First-principles data

crystal, system, method, remark, result
bond-switching model of amorphous SiO2 at normal density, "one CO2 molecule, most favorable site in one cell, center to nearest glass atom 2.85 Å before insertion, shortest contact after insertion 2.87 Å for C–O, no thermal motion", r2SCAN+rVV10, the glass is a bond-switching model, total Bader charge of the molecule -0.02 e; largest bond distance within the molecule 1.170 Å; displacement of the most displaced atom of the amorphous host 0.08 Å; E_strain (glass) 0.01 eV
porous OSG (SiCOH) with CH3/Si = 2/3 (Si27C18O45H54 cell), "one N2 molecule, most favorable site in one cell, center to nearest glass atom 3.05 Å before insertion, shortest contact after insertion 2.83 Å for N–H, no thermal motion", r2SCAN+rVV10, the glass is a bond-switching model, total Bader charge of the molecule 0.00 e; intramolecular bond distance 1.112 Å; displacement of the most displaced atom of the amorphous host 0.12 Å; E_strain (glass) 0.00 eV